First-principles data

| compound | symmetry | theory | remark | formation energy [eV/atom] |
|---|---|---|---|---|
| orthorhombic YRu2CP | Cmcm | HSE | doubtful: it includes the strain energy of another functional's geometry | -0.85 |